Computed values

SnPtTe₄ (space group P2/m), Te_{Pt}×, 24-atom cell, from the pure elements | rev-vdW-DF2 | defect formation enthalpy ΔHf 1.5 eV
Pb₃S₂Se (space group P-3m1), (11-20) face, 4.2 Å film | PBE | specific surface energy 0.2 J/m²
LiPdGa₂ (space group Fm-3m), v_{Li}×, 32-atom cell | LDA | mean density of states in a window of roughly ±0.4 eV centred on EF 0.248 states/eV per atom
TiV2Fe3 (space group P-3m1) | PET-OMat-S (machine-learned potential) | G_Hill 58.65 GPa | aggregate Young's modulus Y (VRH) 159.4 GPa | highest phonon frequency at q = 0 for the cell used in the calculation 290.4 cm-1 | ΔE_mix vs. Pm-3m TiFe and Pm-3m VFe 7.855 meV per atom | Poisson's ratio (Voigt–Reuss–Hill average) 0.359 | isotropic aggregate VP 6.089 km s⁻¹
TaMoS₄ (space group Cm) | revPBE | mean density of states in a window of roughly ±0.2 eV centred on EF 0.445 states/eV per atom
MgAl₂ (space group P-3m1) | SevenNet-l3i5 (machine-learned potential) | enthalpy of formation 0.0 eV per atom
SnGe₂STe₂ (space group Cm), (010) face, 8.4 Å film | PW91 | electron affinity 4.0 eV
In₂Ga₄AsSb₅ (space group Pm), v_{Ga}× (site 2 of 4), 24-atom cell, from the pure elements | PBEsol | defect formation enthalpy ΔHf 2.1 eV